An O vacancy (charge +1; the missing O was bonded to 2 In and 1 Ga; nearest metals In at 2.1 Å, In at 2.2 Å, Ga at 3.0 Å, In at 3.2 Å and Ga at 3.5 Å) in InGaZnO4 in the amorphous phase was studied in r²SCAN (remark: not checked against measurements; a learned potential made the glass; it may ionize in a larger cell; this form is never the stable one in HSE06), where its second-moment width √M_2 of the full In, Ga and H ESR hyperfine envelope equals 472.1 mT, its standard deviation of the full EPR spectrum due to In, Ga and H hyperfine splittings excluding the largest-contributing nucleus equals 54.8 mT and its fractional spin participation ratio in a supercell of approximately 170 atoms equals 0.043.

Within HSE06 on r2SCAN geometries, interstitial H (charge 0; as H on metal; nearest metals Ga at 1.8 Å, Ga at 1.9 Å, Ga at 2.4 Å, Ga at 2.9 Å and Ga at 3.0 Å) in Ga2O3 in the amorphous phase (remark: not checked against measurements; a learned potential made the glass; the structure isn't a minimum in HSE06; this form is never the stable one in HSE06) is found to have a second-moment width √M_2 of the full In, Ga and H ESR hyperfine envelope of 16.3 mT, a standard deviation of the full EPR spectrum due to In, Ga and H hyperfine splittings excluding the largest-contributing nucleus of 6.4 mT and a fractional spin participation ratio in a supercell of approximately 180 atoms of 0.028.

Within r²SCAN, an O vacancy holding one H (charge 0; as H on metal; the missing O was bonded to 4 In; nearest metals In at 1.9 Å, In at 2.3 Å, Zn at 2.6 Å, In at 2.8 Å and In at 2.9 Å) in amorphous indium gallium zinc oxide with an atomic ratio of In:Ga:Zn = 10:1:1 (remark: not checked against measurements; a learned potential made the glass; it may ionize in a larger cell; this form is never the stable one in HSE06) is found to have a second-moment width √M_2 of the full In, Ga and H ESR hyperfine envelope of 319.6 mT, a standard deviation of the full EPR spectrum due to In, Ga and H hyperfine splittings excluding the largest-contributing nucleus of 143.9 mT and a fractional spin participation ratio in a supercell of approximately 180 atoms of 0.052.

Within HSE06 on r2SCAN geometries, an O vacancy (charge +1; the missing O was bonded to 1 Ga and 3 Zn; nearest metals Zn at 1.7 Å, Zn at 1.7 Å, Zn at 2.5 Å, Ga at 2.8 Å and Zn at 3.1 Å) in amorphous indium gallium zinc oxide with an atomic ratio of In:Ga:Zn = 1:3:6 (remark: not checked against measurements; a learned potential made the glass; this form is never the stable one in HSE06) is found to have a second-moment width √M_2 of the full In, Ga and H ESR hyperfine envelope of 4.5 mT, a standard deviation of the full EPR spectrum due to In, Ga and H hyperfine splittings excluding the largest-contributing nucleus of 3.5 mT and a fractional spin participation ratio in a supercell of approximately 150 atoms of 0.045.

Within HSE06 on r2SCAN geometries, an O vacancy (charge +1; the missing O was bonded to 2 In and 1 Zn; nearest metals Zn at 2.0 Å, In at 2.0 Å, In at 2.0 Å, In at 3.6 Å and Zn at 3.6 Å) in amorphous In-Zn oxide (In:Zn = 2:1) (remark: not checked against measurements; a learned potential made the glass; the structure isn't a minimum in HSE06; it may ionize in a larger cell; this form is never the stable one in HSE06) is found to have a second-moment width √M_2 of the full In, Ga and H ESR hyperfine envelope of 444.9 mT, a standard deviation of the full EPR spectrum due to In, Ga and H hyperfine splittings excluding the largest-contributing nucleus of 23.0 mT and a fractional spin participation ratio in a supercell of approximately 170 atoms of 0.031.

Within HSE06 on r2SCAN geometries, interstitial H (charge 0; as H on metal; nearest metals Zn at 1.7 Å, Zn at 1.8 Å, Zn at 2.5 Å, Zn at 2.8 Å and Zn at 2.8 Å) in a-InZnO (In:Zn = 1:3) (remark: not checked against measurements; a learned potential made the glass; the structure isn't a minimum in HSE06; this form is never the stable one in HSE06) is found to have a second-moment width √M_2 of the full In, Ga and H ESR hyperfine envelope of 15.6 mT, a standard deviation of the full EPR spectrum due to In, Ga and H hyperfine splittings excluding the largest-contributing nucleus of 3.6 mT and a fractional spin participation ratio in a supercell of approximately 150 atoms of 0.054.

An O vacancy (charge +1; the missing O was bonded to 3 Ga; nearest metals Ga at 1.8 Å, Ga at 2.0 Å, Ga at 2.5 Å, In at 3.4 Å and Ga at 3.9 Å) in a-InGaO (In:Ga = 1:1) was studied in HSE06 on r2SCAN geometries (remark: not checked against measurements; a learned potential made the glass; it may ionize in a larger cell; this form is never the stable one in HSE06), where its second-moment width √M_2 of the full In, Ga and H ESR hyperfine envelope equals 131.0 mT, its standard deviation of the full EPR spectrum due to In, Ga and H hyperfine splittings excluding the largest-contributing nucleus equals 35.1 mT and its fractional spin participation ratio in a supercell of approximately 180 atoms equals 0.025.

An O vacancy (charge +1; the missing O was bonded to 1 In and 2 Ga; nearest metals In at 1.9 Å, Ga at 1.9 Å, Ga at 2.3 Å, Ga at 3.1 Å and Ga at 3.7 Å) in a-InGaO (In:Ga = 1:2) was studied in r²SCAN (remark: not checked against measurements; a learned potential made the glass; this form is never the stable one in HSE06), where its second-moment width √M_2 of the full In, Ga and H ESR hyperfine envelope equals 233.5 mT, its standard deviation of the full EPR spectrum due to In, Ga and H hyperfine splittings excluding the largest-contributing nucleus equals 39.4 mT and its fractional spin participation ratio in a supercell of approximately 180 atoms equals 0.051.

An O vacancy holding one H (charge 0; with one electron trapped on metals) in a-GaZnO (Ga:Zn = 1:1) was studied in HSE06 on r2SCAN geometries (remark: not checked against measurements; a learned potential made the glass; such forms are almost never the stable ones; some sites may ionize in a larger cell), where its SD of the complete ESR hyperfine pattern from In, Ga and H (19-site average) equals 74.3 mT, its lowest root-mean-square width of the overall ESR hyperfine envelope from In, Ga and H nuclei among 19 sites equals 2.4 mT, its second-moment width √M_2 of the whole EPR spectrum from In, Ga and H hyperfine couplings (highest of 19 sites) equals 152.7 mT and its 1σ spread over 19 sites in the rms width of the full EPR spectrum due to In, Ga and H hyperfine splittings equals 43.1 mT.

Within LAK on r2SCAN geometries, an O vacancy holding one H (charge 0; as H on metal; the missing O was bonded to 2 Ga and 1 Zn; nearest metals Ga at 1.8 Å, Ga at 2.0 Å, Zn at 2.1 Å, Ga at 2.9 Å and Ga at 3.6 Å) in amorphous indium gallium zinc oxide with an atomic ratio of In:Ga:Zn = 1:4:1 (remark: not checked against measurements; a learned potential made the glass; it may ionize in a larger cell; this form is never the stable one in HSE06) is found to have a second-moment width √M_2 of the full In, Ga and H ESR hyperfine envelope of 161.3 mT, a standard deviation of the full EPR spectrum due to In, Ga and H hyperfine splittings excluding the largest-contributing nucleus of 17.3 mT and a fractional spin participation ratio in a supercell of approximately 170 atoms of 0.024.

Within LAK on r2SCAN geometries, an O vacancy (charge +1; the missing O was bonded to 2 Ga and 1 Zn; nearest metals Ga at 1.9 Å, Zn at 2.0 Å, Ga at 2.2 Å, Ga at 3.7 Å and Zn at 3.9 Å) in amorphous indium gallium zinc oxide with an atomic ratio of In:Ga:Zn = 1:3:2 (remark: not checked against measurements; a learned potential made the glass; this form is never the stable one in HSE06) is found to have a second-moment width √M_2 of the full In, Ga and H ESR hyperfine envelope of 33.5 mT, a standard deviation of the full EPR spectrum due to In, Ga and H hyperfine splittings excluding the largest-contributing nucleus of 4.7 mT and a fractional spin participation ratio in a supercell of approximately 170 atoms of 0.061.

Within HSE06 on r2SCAN geometries, an O vacancy (charge +1; the missing O was bonded to 1 In and 3 Zn; nearest metals Zn at 1.6 Å, Zn at 1.9 Å, In at 2.5 Å, Zn at 3.2 Å and Zn at 3.5 Å) in amorphous indium gallium zinc oxide with an atomic ratio of In:Ga:Zn = 2:1:2 (remark: not checked against measurements; a learned potential made the glass; this form is never the stable one in HSE06) is found to have a second-moment width √M_2 of the full In, Ga and H ESR hyperfine envelope of 24.5 mT, a standard deviation of the full EPR spectrum due to In, Ga and H hyperfine splittings excluding the largest-contributing nucleus of 14.9 mT and a fractional spin participation ratio in a supercell of approximately 160 atoms of 0.054.

Within HSE06 on r2SCAN geometries, an O vacancy (charge +1; the missing O was bonded to 2 In and 2 Zn; nearest metals Zn at 2.0 Å, In at 2.3 Å, Zn at 2.5 Å, In at 2.9 Å and Zn at 3.3 Å) in a-InZnO (In:Zn = 1:5) (remark: not checked against measurements; a learned potential made the glass; it may ionize in a larger cell; this form is never the stable one in HSE06) is found to have a second-moment width √M_2 of the full In, Ga and H ESR hyperfine envelope of 231.1 mT, a standard deviation of the full EPR spectrum due to In, Ga and H hyperfine splittings excluding the largest-contributing nucleus of 28.5 mT and a fractional spin participation ratio in a supercell of approximately 150 atoms of 0.086.

Within LAK on r2SCAN geometries, an O vacancy holding one H (charge 0; as H on metal; the missing O was bonded to 1 In, 1 Ga and 2 Zn; nearest metals Ga at 1.8 Å, Zn at 2.3 Å, In at 2.5 Å, Zn at 2.5 Å and Ga at 3.4 Å) in amorphous In-Ga-Zn oxide (In:Ga:Zn = 1:1:2) (remark: not checked against measurements; a learned potential made the glass; this form is never the stable one in HSE06) is found to have a second-moment width √M_2 of the full In, Ga and H ESR hyperfine envelope of 578.8 mT, a standard deviation of the full EPR spectrum due to In, Ga and H hyperfine splittings excluding the largest-contributing nucleus of 14.8 mT and a fractional spin participation ratio in a supercell of approximately 160 atoms of 0.038.

An O vacancy (charge +1; the missing O was bonded to 2 Ga and 2 Zn; nearest metals Ga at 2.0 Å, Ga at 2.1 Å, Zn at 2.5 Å, Zn at 2.7 Å and Ga at 3.1 Å) in amorphous Ga-Zn oxide (Ga:Zn = 5:1) was studied in LAK on r2SCAN geometries (remark: not checked against measurements; a learned potential made the glass; this form is never the stable one in HSE06), where its second-moment width √M_2 of the full In, Ga and H ESR hyperfine envelope equals 168.0 mT, its standard deviation of the full EPR spectrum due to In, Ga and H hyperfine splittings excluding the largest-contributing nucleus equals 8.2 mT and its fractional spin participation ratio in a supercell of approximately 170 atoms equals 0.029.

An O vacancy (charge +1; the missing O was bonded to 1 In and 2 Zn; nearest metals Zn at 1.9 Å, Zn at 1.9 Å, In at 2.1 Å, Zn at 3.3 Å and Zn at 3.4 Å) in a-InZnO (In:Zn = 1:2) was studied in r²SCAN (remark: not checked against measurements; a learned potential made the glass; this form is never the stable one in HSE06), where its second-moment width √M_2 of the full In, Ga and H ESR hyperfine envelope equals 66.2 mT, its standard deviation of the full EPR spectrum due to In, Ga and H hyperfine splittings excluding the largest-contributing nucleus equals 3.0 mT and its fractional spin participation ratio in a supercell of approximately 160 atoms equals 0.094.

Interstitial H (charge 0; as H on metal; nearest metals In at 1.9 Å, Ga at 2.0 Å, Zn at 2.4 Å, In at 3.5 Å and Zn at 3.6 Å) in amorphous indium gallium zinc oxide with an atomic ratio of In:Ga:Zn = 3:1:1 was studied in r²SCAN (remark: not checked against measurements; a learned potential made the glass; the structure isn't a minimum in HSE06; this form is never the stable one in HSE06), where its second-moment width √M_2 of the full In, Ga and H ESR hyperfine envelope equals 29.9 mT, its standard deviation of the full EPR spectrum due to In, Ga and H hyperfine splittings excluding the largest-contributing nucleus equals 13.4 mT and its fractional spin participation ratio in a supercell of approximately 170 atoms equals 0.028.

Within HSE06 on r2SCAN geometries, interstitial H (charge 0; as H on metal; nearest metals Zn at 1.8 Å, Ga at 2.6 Å, Zn at 2.8 Å, In at 2.8 Å and In at 3.1 Å) in amorphous indium gallium zinc oxide with an atomic ratio of In:Ga:Zn = 4:2:3 (remark: not checked against measurements; a learned potential made the glass; the structure isn't a minimum in HSE06; this form is never the stable one in HSE06) is found to have a second-moment width √M_2 of the full In, Ga and H ESR hyperfine envelope of 20.1 mT, a standard deviation of the full EPR spectrum due to In, Ga and H hyperfine splittings excluding the largest-contributing nucleus of 7.9 mT and a fractional spin participation ratio in a supercell of approximately 170 atoms of 0.028.

Within LAK on r2SCAN geometries, an O vacancy (charge +1; the missing O was bonded to 1 In and 2 Ga; nearest metals Ga at 1.8 Å, In at 1.9 Å, Ga at 2.8 Å, Ga at 3.2 Å and Ga at 3.6 Å) in amorphous indium gallium zinc oxide with an atomic ratio of In:Ga:Zn = 2:3:1 (remark: not checked against measurements; a learned potential made the glass; this form is never the stable one in HSE06) is found to have a second-moment width √M_2 of the full In, Ga and H ESR hyperfine envelope of 191.9 mT, a standard deviation of the full EPR spectrum due to In, Ga and H hyperfine splittings excluding the largest-contributing nucleus of 44.5 mT and a fractional spin participation ratio in a supercell of approximately 170 atoms of 0.048.

Within HSE06 on r2SCAN geometries, an O vacancy holding one H (charge 0; as H on metal; the missing O was bonded to 1 In and 2 Ga; nearest metals Ga at 1.9 Å, In at 2.1 Å, Ga at 2.1 Å, Ga at 3.1 Å and Ga at 3.6 Å) in amorphous In-Ga oxide (In:Ga = 1:5) (remark: not checked against measurements; a learned potential made the glass; this form is never the stable one in HSE06) is found to have a second-moment width √M_2 of the full In, Ga and H ESR hyperfine envelope of 197.9 mT, a standard deviation of the full EPR spectrum due to In, Ga and H hyperfine splittings excluding the largest-contributing nucleus of 91.4 mT and a fractional spin participation ratio in a supercell of approximately 180 atoms of 0.037.

Interstitial H (charge 0; as H on metal; nearest metals Zn at 1.8 Å, Zn at 1.9 Å, In at 2.0 Å, Zn at 2.4 Å and Ga at 3.2 Å) in amorphous In-Ga-Zn oxide (In:Ga:Zn = 2:1:1) was studied in r²SCAN (remark: not checked against measurements; a learned potential made the glass; this form is never the stable one in HSE06), where its second-moment width √M_2 of the full In, Ga and H ESR hyperfine envelope equals 20.1 mT, its standard deviation of the full EPR spectrum due to In, Ga and H hyperfine splittings excluding the largest-contributing nucleus equals 14.6 mT and its fractional spin participation ratio in a supercell of approximately 170 atoms equals 0.056.

Within r²SCAN, an O vacancy holding one H (charge 0; as H on metal; the missing O was bonded to 3 In; nearest metals In at 2.1 Å, In at 2.5 Å, In at 2.5 Å, In at 3.3 Å and In at 3.6 Å) in In2O3 in the amorphous phase (remark: not checked against measurements; a learned potential made the glass; it may ionize in a larger cell; this form is never the stable one in HSE06) is found to have a second-moment width √M_2 of the full In, Ga and H ESR hyperfine envelope of 514.9 mT, a standard deviation of the full EPR spectrum due to In, Ga and H hyperfine splittings excluding the largest-contributing nucleus of 46.9 mT and a fractional spin participation ratio in a supercell of approximately 180 atoms of 0.034.

Within LAK on r2SCAN geometries, an O vacancy (charge +1; the missing O was bonded to 1 Ga and 3 Zn; nearest metals Zn at 1.8 Å, Zn at 1.8 Å, Zn at 2.1 Å, Ga at 2.7 Å and In at 3.5 Å) in amorphous indium gallium zinc oxide with an atomic ratio of In:Ga:Zn = 1:2:1 (remark: not checked against measurements; a learned potential made the glass; it may ionize in a larger cell; this form is never the stable one in HSE06) is found to have a second-moment width √M_2 of the full In, Ga and H ESR hyperfine envelope of 18.8 mT, a standard deviation of the full EPR spectrum due to In, Ga and H hyperfine splittings excluding the largest-contributing nucleus of 14.2 mT and a fractional spin participation ratio in a supercell of approximately 170 atoms of 0.062.

Within r²SCAN, interstitial H (charge 0; as a hydroxyl; nearest metals Ga at 2.4 Å, Zn at 2.5 Å, Ga at 2.6 Å, Zn at 2.7 Å and Zn at 2.8 Å) in a-GaZnO (Ga:Zn = 1:2) (remark: not checked against measurements; a learned potential made the glass; this form is never the stable one in HSE06) is found to have a second-moment width √M_2 of the full In, Ga and H ESR hyperfine envelope of 68.7 mT, a standard deviation of the full EPR spectrum due to In, Ga and H hyperfine splittings excluding the largest-contributing nucleus of 1.4 mT and a fractional spin participation ratio in a supercell of approximately 160 atoms of 0.049.